| compound | symmetry | theory | enthalpy of mixing ΔH_mix from the P4/nmm end members AcCuOS and AcCuOSe [meV per atom] |
|---|---|---|---|
| tetragonal Ac4Cu4O4SeS3 | I4mm, tetragonal | HSE06 | 0.925 |